Simulation summary

Within r2SCAN+U with independent particles and HSE06's gap, where absorption reaches 1 per μm, NbMoO$_{4}$ (P-42$_{1}$m) (gap: HSE06, wavelength: 633, thickness: 200) (remark: by direct transitions alone, 0.04 eV above the indirect gap) is found to have an absorption onset (α = 1 μm⁻¹) of 1.70 eV.
Within r2SCAN+rVV10 with independent particles and HSE06's gap, where absorption reaches 1 per μm, Mg$_{3}$Te$_{2}$I$_{2}$ (P-3m1) (remark: by direct transitions alone, 0.89 eV above the indirect gap) is found to have an absorption onset (α = 1 μm⁻¹) of 3.33 eV.
Within an independent-particle absorption spectrum (r2SCAN, shifted to G0W0's gap), zinc-blende Ge$_{0.5}$Si$_{0.5}$ (F-43m) (remark: by direct transitions alone, 1.39 eV above the indirect gap) is found to have an absorption onset (α = 1 μm⁻¹) of 2.65 eV.
Ti6Sn7O26 (C2/c) (gap: HSE06, wavelength: 589, thickness: 500) was studied in r2SCAN with independent particles and HSE06's gap, where absorption reaches 1 per μm, where its absorption onset (α = 1 μm⁻¹) equals 4.30 eV.
Within r2SCAN with independent particles and HSE06's gap, where absorption reaches 1 per μm, Ga$_{2}$As$_{2}$H$_{2}$ICl (Pm) is found to have an absorption onset (α = 1 μm⁻¹) of 1.88 eV.
Within r2SCAN+rVV10 with independent particles and HSE06's gap, where absorption reaches 1 per μm, Mg$_{3}$GaAlTe$_{4}$ (I-4m2) (remark: 0.77 eV above the gap) is found to have an absorption onset (α = 1 μm⁻¹) of 1.42 eV.
Within r2SCAN with independent particles and HSE06's gap, where absorption reaches 1 per μm, Gd2Ni2O7 (Fd-3m) (gap: HSE06, wavelength: 589, thickness: 500) (remark: by direct transitions alone, 0.07 eV above the indirect gap) is found to have an absorption onset (α = 1 μm⁻¹) of 1.72 eV.
perovskite MnVO$_{3}$ was studied in r2SCAN+U with independent particles and r2SCAN+U's gap, where absorption reaches 1 per μm, where its absorption onset (α = 1 μm⁻¹) equals 0.52 eV.
Within r2SCAN+U with independent particles and r2SCAN+U's gap, where absorption reaches 1 per μm, HoCuO$_{3}$ (Pnma) is found to have an absorption onset (α = 1 μm⁻¹) of 0.55 eV.
Within r2SCAN with independent particles and HSE06's gap, where absorption reaches 1 per μm, La2ZnO4 (Pnma) (remark: by direct transitions alone, 0.23 eV above the indirect gap) is found to have an absorption onset (α = 1 μm⁻¹) of 4.60 eV.
Sr2AuO3 (C2/m) was studied in r2SCAN with independent particles and HSE06's gap, where absorption reaches 1 per μm (remark: by direct transitions alone, 0.09 eV above the indirect gap), where its absorption onset (α = 1 μm⁻¹) equals 2.38 eV.
rock-salt MgSe was studied in r2SCAN with independent particles and G0W0's gap, where absorption reaches 1 per μm (remark: by direct transitions alone, 0.83 eV above the indirect gap), where its absorption onset (α = 1 μm⁻¹) equals 4.38 eV.
Within r2SCAN+U with independent particles and r2SCAN+U's gap, where absorption reaches 1 per μm, BaCuO$_{2}$ (P3$_{1}$21) is found to have an absorption onset (α = 1 μm⁻¹) of 0.84 eV.
Within r2SCAN with independent particles and G0W0's gap, where absorption reaches 1 per μm, Mg6TaO8 (Cmme) (gap: G0W0, wavelength: 589, thickness: 500) (remark: by direct transitions alone, 0.34 eV above the indirect gap) is found to have an absorption onset (α = 1 μm⁻¹) of 2.76 eV.
Within r2SCAN with independent particles and HSE06's gap, where absorption reaches 1 per μm, HgTi$_{2}$O$_{5}$ (P-1) (gap: HSE06, wavelength: 589, thickness: 500) (remark: by direct transitions alone, 0.29 eV above the indirect gap) is found to have an absorption onset (α = 1 μm⁻¹) of 4.52 eV.
Ca2Hf5O12 (P1) was studied in r2SCAN with independent particles and HSE06's gap, where absorption reaches 1 per μm (remark: by direct transitions alone, 0.14 eV above the indirect gap), where its absorption onset (α = 1 μm⁻¹) equals 6.41 eV.
Within r2SCAN with independent particles and r2SCANh's gap, where absorption reaches 1 per μm, Ca$_{3}$HgTi$_{4}$O$_{12}$ (P2$_{1}$/m) (gap: own, wavelength: 589, thickness: 500) is found to have an absorption onset (α = 1 μm⁻¹) of 3.77 eV.
Ni$_{3}$SiO$_{6}$ (R3) (gap: HSE06, wavelength: 589, thickness: 500) was studied in r2SCAN+U with independent particles and HSE06's gap, where absorption reaches 1 per μm (remark: by direct transitions alone, 0.05 eV above the indirect gap), where its absorption onset (α = 1 μm⁻¹) equals 2.36 eV.
K$_{4}$Pr$_{2}$TeSe$_{2}$S$_{4}$ (P2) (gap: HSE06, wavelength: 589, thickness: 500) was studied in r2SCAN with independent particles and HSE06's gap, where absorption reaches 1 per μm (remark: 0.78 eV above the gap), where its absorption onset (α = 1 μm⁻¹) equals 2.38 eV.
Ga$_{8}$Sn$_{3}$Te$_{17}$ (Pm) was studied in an independent-particle absorption spectrum (r2SCAN+rVV10, shifted to HSE06's gap) (remark: by direct transitions alone, 0.38 eV above the indirect gap), where its absorption onset (α = 1 μm⁻¹) equals 1.03 eV.
Within r2SCAN with independent particles and HSE06's gap, where absorption reaches 1 per μm, TlYSiO4 (Pnma) is found to have an absorption onset (α = 1 μm⁻¹) of 3.99 eV.
CsGa$_{3}$S$_{5}$ (P2$_{1}$/c) was studied in an independent-particle absorption spectrum (r2SCAN+rVV10, shifted to HSE06's gap), where its absorption onset (α = 1 μm⁻¹) equals 4.23 eV, its IPA birefringence Δn(0) in the static limit equals 0.056, its polarization-dependent absorption edge shift equals 0.16 eV, its long-wavelength refractive index (IPA) equals 2.13, its ε$_{∞}$ (IPA) equals 4.56 and its calculated blueshift of the optical absorption onset from the electronic band gap equals 0.21 eV.
RbNbO$_{3}$ (P4mm) was studied in r2SCAN with independent particles and HSE06's gap, where absorption reaches 1 per μm (remark: by direct transitions alone, 0.88 eV above the indirect gap), where its absorption onset (α = 1 μm⁻¹) equals 3.74 eV.
Within r2SCAN with independent particles and HSE06's gap, where absorption reaches 1 per μm, Ba$_{3}$Cu$_{2}$O$_{6}$ (Cmmm) (remark: by direct transitions alone, 0.13 eV above the indirect gap) is found to have an absorption onset (α = 1 μm⁻¹) of 2.02 eV.